DFT results

Within DFT-r2SCAN, In9Ni13 [C2/m] is found to have a magnetic moment of 0.00 μB per atom. Within DFT-r2SCAN, ZnWO4 [P3121] is found to have a magnetic moment of 0.00 μB per atom. Within DFT-PBE, Pt3EuCa2P3 [P-62m] is found to have a magnetic moment of 0.73 μB per atom. CoCsO2 [I-42d] was studied in r2SCAN+rVV10, where its magnetic moment equals 0.00 μB per atom. Within r2SCAN+U, VSO4 [Cmcm] is found to have a magnetic moment of 0.00 μB per atom. Within DFT-r2SCAN, Bi3Ni2CoSc3 [Imm2] is found to have a magnetic moment of 0.00 μB per atom. FeMnRbS3 [C2/m] was studied in r2SCAN+rVV10, where its magnetic moment equals 0.00 μB per atom. Within DFT-PBE, Sr2ZnBi2 [Ibam] is found to have a magnetic moment of 0.00 μB per atom.